DFT results

- GaPt2CaSr in Imm2: HISS+SOC computed band gap 0.00 eV